Crystal & Symmetry & System & Theory & Remark & Result \\
\hline
Sr$_{6}$MnIn(BO$_{3}$)$_{6}$ & P$\bar{1}$, No. 2 & - & r2SCAN+U & - & rms displacement at 298 K (O, a) 0.091 Å; rms displacement at 298 K (O, b) 0.090 Å; rms displacement at 298 K (O, c) 0.093 Å \\
AgMnS$_{2}$ & C2/m, No. 12 & - & r²SCAN & has imaginary modes; without LO-TO splitting & highest zone-center phonon frequency 359 cm⁻¹ \\
SrYAgTe$_{2}$Se & Cmcm, No. 63 & - & r2SCAN+rVV10 and r2SCAN & - & strongest infrared line 128 cm-1; strongest infrared line's intensity 335 km/mol; total infrared intensity 1286 km/mol; highest polar longitudinal frequency 197 cm-1 \\
Co$_{2}$N & Pnnm, No. 58 & - & r²SCAN & may be too low, without LO-TO splitting & highest phonon frequency 588 cm-1 \\
C16H8Cl2N6NiO4 & P-1 & - & r2SCAN+rVV10 and HSE06 & - & electronic permittivity 3.38; ionic permittivity 0.93; refractive index 1.84; birefringence 0.488; reflectance below the gap 0.087; electronic polarisability 39.3 Å³ per formula unit \\
α-Mn$_{2}$GeO$_{4}$ & - & - & r2SCAN+U & - & highest phonon frequency 807 cm-1; highest longitudinal phonon frequency at gamma 807 cm-1; mean phonon frequency 343 cm-1; Debye temperature of the mean phonon frequency 658 K; widest phonon gap 144 cm-1; zero point energy 63.8 meV/atom \\
Ba$_{2}$MnHfSe$_{5}$ & Cmc2$_{1}$, No. 36 & calculated at 300 K & r2SCAN+rVV10 & - & lattice thermal conductivity (a) 2.0 W/(m K); lattice thermal conductivity (b) 0.71 W/(m K); lattice thermal conductivity (c) 0.88 W/(m K) \\
NaErSe$_{2}$ & R$\bar{3}$m, No. 166 & calculated at 300 K & r²SCAN & - & cubic forces at classical thermal displacements percent of harmonic 21; four phonon percent of heat carrying phonons scattering 12; tunnelling percent of conductivity 3 \\
MgBeSn2As4 & I-4 & - & HSE06 with spin–orbit coupling & - & undoped Seebeck coefficient with scattering by density of states (600 K) -639 μV/K; undoped Seebeck coefficient with scattering by density of states (900 K) -441 μV/K \\
PbAs2O6 & P-31m & - & r²SCAN & - & isochoric specific heat at 298 K 0.353 J/(g K) \\
MgFe$_{2}$O$_{5}$ & Cmcm, No. 63 & - & PBEsol+U & - & highest polar longitudinal frequency 730 cm-1 \\
SiSe & Cmc21 & - & r2SCAN+rVV10 and r2SCAN & - & elastic constant (C44) 9.7 GPa; elastic constant (C55) 13.1 GPa; elastic constant (C66) 20.2 GPa \\